DFT results

We ran r2SCAN+rVV10 on InGe2SbTe5 (P3m1) and found that its current spin polarization (I<sub>maj</sub> − I<sub>min</sub>)/(I<sub>maj</sub> + I<sub>min</sub>) is 0.00 %, its square root of the Fermi-surface average of v_F² is 2.87 10⁵ m/s, its minimum plasma frequency over all directions is 1.48 eV, its resistivity × mean free path (ρλ) is 59.3 10⁻¹⁶ Ω m², its ρ<sub>0λ</sub> along the optimal transport axis is 57.2 10⁻¹⁶ Ω m² and its resistivity–mean free path product along the least favorable axis is 64.1 10⁻¹⁶ Ω m².
When hexagonal AgZn<sub>3</sub> (#194) is calculated with r2SCAN, the current spin polarization (I<sub>maj</sub> − I<sub>min</sub>)/(I<sub>maj</sub> + I<sub>min</sub>) is 0.00 %, the minimum plasma frequency over all directions is 8.84 eV, the max. eigenvalue of the ω<sub>p</sub> tensor is 8.86 eV, the resistivity × mean free path (ρλ) is 9.4 10⁻¹⁶ Ω m², the ρ<sub>0λ</sub> along the optimal transport axis is 9.2 10⁻¹⁶ Ω m² and the resistivity–mean free path product along the least favorable axis is 9.5 10⁻¹⁶ Ω m².